DFT results

compound, space group, case, theory, remark, result, expt.
Ag2ReTcO8, I-4, -, MACE-MPA-0 (machine-learned potential), -, transverse speed of sound in a polycrystal 1.160 km/s; elastic Debye temperature 157.0 K, -
Ga2InAs3 (11-20), P3m1, 6.2 Å film, DFT-PBEsol, -, surface energy 0.6 J/m², -
SnGeSi4N8, Pm, "neutral N vacancy (site 1 of 8), 28-atom cell, from the pure elements", DFT-PBE, -, defect formation energy 1.9 eV, -
beta-quartz GeO2, P6222, -, DFT-PBEsol, doubtful: it includes the strain energy of another functional's geometry, energy of formation -1.5 eV per atom, GeO2 (phase not stated): formation enthalpy = -138.7 kcal/mol (crystalline)
MoVN2, P6_3/mmc, "neutral vacant nitrogen site, 32-atom cell, from the pure elements", DFT (LDA), -, defect formation energy 3.0 eV, -
NaCl-type barium sulfide, -, -, revPBE+D3, -, energy of formation -2.4 eV per atom, "formation enthalpy = -440 kJ/mol, or -2.3 eV/atom (NaCl type (B1), 298 K)"
B2Te5, I4/m, "(100) surface, 7.6 Å film", revPBE, doubtful: it includes the strain energy of another functional's geometry, surface energy 0.1 J/m², -
Al4SbAs3, P-43m, -, rSCAN, doubtful: it includes the strain energy of another functional's geometry, energy of formation -0.5 eV per atom, -
rock-salt ScP, Fm-3m, "(110) surface, 9.3 Å film", DFT (r2SCAN), -, work function 4.4 eV, -
alpha-sodium metavanadate, C2/c, -, DFT-PBEsol, -, energy of formation -2.4 eV per atom, "formation enthalpy = -1147 kJ/mol (monoclinic, 298 K)"
GaIn2P3 (010), Imm2, 6.1 Å film, DFT-PBEsol, -, mean distance to the nearest neighbour 2.442 Å; distance between the film's outermost nuclei 4.327 Å; shortest distance between two atoms 2.405 Å, -
WVSi4 (010), Cmmm, 7.8 Å film, DFT (r2SCAN), -, density of states within about 0.2 eV of the Fermi level 0.582 states/eV per atom, -